Computed values

At the PBE0-D3(BJ)/SMD//B3LYP-D4 level, the wet chemical oxidation of the In-P bond in InP (cluster model In(OH)₂(H₂O)-PH₂) by aqueous H₂O₂ (1 further explicit water, etchant at 1 mol/L, multistep oxidation) (remark: this method missed its lab check; includes the metal's uptake of water; the metal may hold too few waters) shows a Gibbs energy of the reactant complex relative to the separated reactants (25 °C) of -9.4 kJ/mol, a Gibbs energy of the first transition state relative to the separated reactants (P-O forms, O-O breaks and H transfer, 25 °C) of 100.3 kJ/mol, a Gibbs energy of the first intermediate relative to the separated reactants (with the bond whole and no new group other than water on the metal after the oxidant has split, 25 °C) of -316.1 kJ/mol, a Gibbs energy of the second transition state relative to the separated reactants (In-O forms, 25 °C) of -304.8 kJ/mol, a Gibbs energy of the second intermediate relative to the separated reactants (with the bond whole and a new group other than water on the metal after the oxidant has split, 25 °C) of -311.6 kJ/mol and a Gibbs energy of the third intermediate relative to the separated reactants (with the bond whole and a new group other than water on the metal after the oxidant has split, 25 °C) of -287.4 kJ/mol.

According to rev-vdW-DF2//r²SCAN+rVV10, the removal of one surface atom as SiBr(g) on 4H-SiC(0001), with one H on each top Si atom, after replacing 1.0 H per nm² by Br (0.98 nm² cell) (remark: not checked against measurements; an upper bound; on the hexagonally stacked one of this polytype's two terraces) has a removal energy (at the easiest site found, with any ligands taken from the surface) of 9.17 eV.

At the ωB97M-V/C-PCM//B3LYP-D4 level, the aqueous cleavage of the Si-O bond of Si(OH)2F-OSi(OH)3 (a cluster model of SiO2) by water (4 further explicit waters, in pure water, associative path) (remark: this method missed its lab check) shows a Gibbs energy of the third intermediate relative to the separated reactants (adduct, 25 °C) of 46.9 kJ/mol, a Gibbs energy of the fourth transition state relative to the separated reactants (Si-O breaks, 25 °C) of 52.8 kJ/mol and a Gibbs energy of the product complex relative to the separated reactants (25 °C) of 22.2 kJ/mol.

According to HSE06-D3(BJ)//r²SCAN+rVV10 with a ωB97M-V cluster correction, the etch step (*N)2(*NH)SiH + HCl(g) → (*N)2(*NH)SiCl + H2(g) (HCl replacing H) on β-Si3N4(0001) with 6.0 NH2 and 6.0 NH per nm² (1.50 nm² cell) (remark: r2SCAN+rVV10 missed its lab check on barriers; a higher saddle may lie on the way) has a transition-state energy (relative to the separated reactants) of 0.95 eV and a reverse barrier (from the adsorbed products) of 2.04 eV.

At the r2SCAN level, one excess Mg atom in tetragonal titanium tantalum nitride (TiTaN₂) (No. 141) (an ordered alloy, having taken the site of one Ti, which it pushed off) shows a Bader charge of Mg of 1.73 e, a magnetic moment of Mg of 0 μB, a relaxation volume of 22.3 Å³ and a shortest Mg-N distance of 2.13 Å.

At the r2SCAN level, the Cr interstitial in hafnium zirconium oxide (HfZrO₄) (No. 4) (an ordered alloy) (remark: this charge state isn't settled) shows a distance from the Cr atom to its nearest neighbour, O (charge +6) of 1.71 Å, a distance from the Cr atom to its nearest neighbour, O (charge +1) of 1.95 Å and a distance from the Cr atom to its nearest neighbour, O (charge 0) of 1.95 Å.

According to a mean-field microkinetic model on optB88-vdW//rev-vdW-DF2 (worse than guessing on published processes), thermal ALD of MoSi₂ on Mo/Si-terminated tetragonal MoSi₂(110) from MoF₅, then SiCl₄, then H₂ (doses: 10 Pa for 2 s then 100 Pa for 10 s then 100 Pa for 10 s, with 5 s purges) (remark: this model missed its lab check; growth from the precursor alone may be false; self-limited growth, off the film's composition) has a net Mo growth per cycle (300 °C) of 3.4 atoms/nm², a net Si growth per cycle (300 °C) of 0.00 atoms/nm², a net Mo growth per cycle (400 °C) of 3.6 atoms/nm² and a net Si growth per cycle (400 °C) of 0.00 atoms/nm².

At the HSE06 ΔSCF on r²SCAN+rVV10 geometries level, a C atom (bonded to H and 2 O, and to O of the surface) of intact adsorbed HCOOH on bare bixbyite Y2O3(111) (coverage 0.52 per nm²) (remark: not checked against measurements; at best metastable, as a reacted form is lower) shows a core-level C 1s binding-energy shift (relative to C bonded to H and 2 O in gaseous HCOOH) of -2.30 eV.